Ti5In3 (Fmmm) by DFT-r2SCAN → formation energy -0.2 eV/atom